At the r2SCAN+SOC level, Mg substituting for Nb (site 2 of 2) in NbIr [Pmma] (1 in 12) (remark: doubtful: it includes the strain energy of another functional's geometry) shows a ΔE_sub of 0.60 eV.
According to MACE-MPA-0+D3(BJ) (machine-learned potential), S_P (next to 4 Al) in GaAlPSb [P-4m2] (substituted fraction x = 1/8) has a ΔE_sub of -0.52 eV.
According to r2SCAN+D3(BJ)-ATM, Lu_Hf in HfS3 [P21/m] (substituted fraction x = 1/8) has a ΔE_sub of 0.61 eV.
According to GAM, P_Cu in spinel GeCu2O4 (substituted fraction x = 1/8) (remark: doubtful: it includes the strain energy of another functional's geometry) has a ΔE_sub of -1.33 eV.
According to optB88-vdW, Zn substituting for In (site 3 of 7) in In7N3P3As [Cm] (1 in 14) (remark: doubtful: it includes the strain energy of another functional's geometry) has a ΔE_sub of 0.14 eV.
At the PBEsol level, Zn substituting for Li (site 3 of 3) in Li2NbO3 [C2/m] (1 in 12) shows a ΔE_sub of 3.03 eV.
According to SCAN, Te substituting for As in Bi4As2S3 [P-3m1] (1 in 8) (remark: doubtful: it includes the strain energy of another functional's geometry) has a ΔE_sub of 0.10 eV.
At the HSE06 level, Ni_Pt (4-fold site) in Y2Pt3AuAl4 [P-4m2] (substituted fraction x = 1/12) shows a ΔE_sub of 1.47 eV.
According to rVV10, Ga substituting for Sn in TaSn2S4Se2 [P-3m1] (1 in 8) has a ΔE_sub of 0.08 eV.
At the HSE06 level, Si_Ge in Ti3Ir2Ge3 [P-62m] (substituted fraction x = 1/9) shows a ΔE_sub of -0.25 eV.
At the HSE06 level, Hf_Nb in Nb2Ge [I4/mcm] (substituted fraction x = 1/16) shows a ΔE_sub of -0.38 eV.
According to SCAN+rVV10, Pt substituting for V in A15 V3Pd [Pm-3n] (1 in 24) (remark: doubtful: it includes the strain energy of another functional's geometry) has a ΔE_sub of -1.18 eV.
According to r2SCAN, La substituting for Y (8-fold site) in Y5Si3 [P63/mcm] (1 in 20) has a ΔE_sub of 0.52 eV.
At the r2SCAN+SOC level, Ge_Te in TlSe-type InGaTe2 (substituted fraction x = 1/16) (remark: doubtful: it includes the strain energy of another functional's geometry) shows a ΔE_sub of 1.92 eV.
According to r2SCAN, Ge_O in tetragonal BaMoO4 (substituted fraction x = 1/16) has a ΔE_sub of 7.09 eV.
According to MS1, Mn_Mg in NaCl-type MgSe (substituted fraction x = 1/27) (remark: doubtful: it includes the strain energy of another functional's geometry) has a ΔE_sub of 1.36 eV.